We ran DFT-PBEsol on Hf2 Ta3(100) surface (#12) (6.9-Å-thick slab) and found that its E_vac − E_F is 3.34 eV.